DFT results

Q: What does ωB97M-V//r²SCAN+rVV10 give for the reaction Ge* + 2 BCl3(g) → [2 B in Ge's place, with 2 Cl adsorbed]* + GeCl4(g) at a top Ge atom (originally bonded to 5 O) on (110) face of rutile GeO₂ without adsorbates (surface area of 1.43 nm² per cell) (remark: not checked against measurements; sensitive to the slab's thickness)?
A: The reaction energy of the conversion is -3.02 eV.